DFT results

| formula | symmetry | case | experiment | functional | remark | result |
|---|---|---|---|---|---|---|
| Co2CrSi | Fm-3m | (110) surface, 4.0 Å film | - | DFT (PBE) | - | E_vac − E_F 4.56 eV |
| Hf2Ru2AsP | No. 174 | - | - | DFT-LDA | - | average DOS within approximately ±0.4 eV of the Fermi level 0.472 states/eV per atom |
| TiSiN2O | Cc | (010) surface, 8.7 Å film | - | DFT (PBEsol) | - | mean nearest-neighbour distance 1.701 Å; film thickness (nucleus to nucleus) 8.364 Å; minimum atomic pair distance r_min 1.623 Å |
| Si (111) | - | H-capped slab of thickness 15.7 Å | bulk Si (Fd-3m): smallest direct gap = 3.4 eV (300 K) | HSE06@PBE | - | computed smallest direct gap 2.397 eV |
| GaAlPSb (11-20) | No. 160 | 6.3 Å thick layer | - | DFT (PBEsol) | - | E_vac − E_F 5.03 eV |
| NaLiNb2O6 | R3 | neutral Li interstitial, 40-atom cell | - | DFT (PBEsol) | doubtful | net spin magnetic moment per cell 0.242 μB; largest single-site spin moment (m_max) 0.024 μB |
| β-Si3N4 | P63/m | C substituting for N (site 1 of 2), 1 in 24 | undoped Si3N4 (amorphous): band gap = 5.0 eV (approximate value) | HSE06@PBE | - | computed largest E_g near the Fermi energy 2.824 eV; computed gap between the highest occupied and lowest unoccupied levels 2.290 eV; net spin magnetic moment per cell 1 μB; largest single-site spin moment (m_max) 0.225 μB |
| TaNbN2 | P-6 | neutral Ta-on-Nb antisite (site 3 of 3), 36-atom cell | - | DFT (PBEsol) | - | average DOS within approximately ±0.4 eV of the Fermi level 0.121 states/eV per atom |